Calculated properties

HSE predicts that the (W_Hf + Al_Zr) complex in ordered Hf₀.₅Zr₀.₅O₂ (space group No. 7) (polar orthorhombic phase, Hf and Zr in alternate (001) planes, charge -1, spin 1, about C1 symmetry, nucleus: Zr with 7 O at 2.04 to 2.28 Å, 3.46 Å from the atom with the most spin) (remark: hardly checked against measurements for such a metal; the isotropic part lacks core polarization) has a ⁹¹Zr anisotropic hyperfine coupling constant b (A∥ = a + 2b) of -0.36 MHz.
r2SCAN on HSE06 geometries predicts that the (Ti_Zr + N_O) complex in monoclinic ZrO₂ (space group No. 14) (charge 0, spin 1/2, on the O site with 3 Zr at a mean 2.09 Å, about C1 symmetry, nucleus: Zr with 6 O at 2.03 to 2.28 Å and 1 N at 2.24 Å, 2.24 Å from the atom with the most spin) (remark: hardly checked against measurements for such a metal; this charge is never the stable one; the isotropic part lacks core polarization; in a test radical the isotropic part was over 25% off the all-electron value) has a ⁹¹Zr anisotropic hyperfine coupling constant b (A∥ = a + 2b) of -0.46 MHz.